First-principles data

Compound & System & Theory & Calculated initial band gap E$_{g}$ of the thin slab with its surface states [eV] & Calculated electronic gap of the thin slab model with its surface states in the TS structure [eV] & Calculated energy gap of the reacted thin slab including surface states once any gaseous product has left [eV] \\
\hline
low-cristobalite SiO$_{2}$(101) carrying 4.9 single (Q³) SiOH groups per 100 Å² & reaction O-Zr(NMe2)(OH)2* + H2O → O-Zr(OH)3* + HNMe2 (co-reactant's ligand exchange; following O-H* + Zr(NMe2)4 → O-Zr(NMe2)3* + HNMe2 and then O-Zr(NMe2)3* + H2O → O-Zr(NMe2)2(OH)* + HNMe2 and then O-Zr(NMe2)2(OH)* + H2O → O-Zr(NMe2)(OH)2* + HNMe2; the grafted Zr is bonded to one O and one OH of the surface), 1.63 nm² cell & r2SCAN+rVV10 & 4.11 & 3.88 & 6.39 \\